DFT results

According to r²SCAN, SrCePd2Sn4 (space group Amm2) has a net spin moment of 0.0 μB per atom. At the r²SCAN level, Mn2TiSn (space group P4/mmm) shows a net spin moment of 1.3 μB per atom. At the r²SCAN level, the Ba-Mn-Al compound BaMnAl4 (space group Pmma) shows a net spin moment of 0.0 μB per atom. According to r²SCAN+rVV10, Tl2Cu2PuSe4 (space group C2/m) has a net spin moment of 0.0 μB per atom. At the r²SCAN+rVV10 level, the thallium protactinium bromide Tl3PaBr7 (space group Cm) shows a net spin moment of 0.1 μB per atom. At the r²SCAN+rVV10 level, MnV2Te6 (space group C2/m) shows a net spin moment of 0.0 μB per atom. At the r²SCAN+U level, ScCrO4 (space group Fddd) shows a net spin moment of 0.2 μB per atom. At the r²SCAN level, the cobalt titanium sulfide CoTi2S4 (space group Fd-3m) shows a net spin moment of 0.1 μB per atom.